Task: estimate the r2SCAN+rVV10 result for HgTlBr3 (Pnma).
Answer: cell volume per atom 32 A^3/atom

Task: estimate the DFT (r2SCAN) result for Be2LiRbAs2 (P-3m1).
Answer: cell volume per atom 20 A^3/atom